Simulation summary

## hydroxylated wurtzite ZnO(0001), with 5.6 bridging OH per nm², surface Zn atom (bonded to 4 O, and to F of the adsorbate; 1.1 Å below the adsorbate-free surface's top heavy atom) beside intact adsorbed ClF3, coverage 0.92 per nm²
r2SCAN ΔSCF on r2SCAN+rVV10 geometries results
remark: its lab check passed, but had no case like this; the slab has an unscreened polarization field; partly dissociated, with a bond stretched by over 18%; the slab's own field lowers the top's lines by roughly 0.2 eV against the substrate's; its calibration, in a metal, may not carry over; at best metastable, as a reacted form is lower; a bond of the surface opens
Zn 2p3/2 core-level binding energy (CLBE, from the surface's pre-adsorption vacuum level, aligned to one measured peak): 1024.33 eV